DFT results

When the point defect Au<sub>Ni</sub> in Mg2 Ni1 O4 (Imma) (1 out of 8) is calculated with PBEsol+DMFT, the largest lasting moment of a d shell in the paramagnet is 0.519 μB and the largest instantaneous moment of a d shell is 1.246 μB.

When the point defect N<sub>S</sub> in Nb3 S6 Ti1 (P6<sub>3</sub>22) (1 out of 24) is calculated with PBEsol+DMFT, the largest lasting moment of a d shell in the paramagnet is 1.008 μB and the largest instantaneous moment of a d shell is 1.663 μB.